r2SCAN+rVV10 predicts that Ti(OMe)4 adsorbed on bare cubic TaN(100), distorted (coverage 0.65 per nm², intact) (remark: the thin slab distorts; the surface is metastable, as it has a lower form) has a shortest bond from adsorbate O to surface Ta of 2.10 Å, a shortest bond from adsorbate Ti to surface N of 1.97 Å, a largest change in Ti-O bond length on adsorption of 0.261 Å and a largest change in C-O bond length on adsorption of 0.017 Å.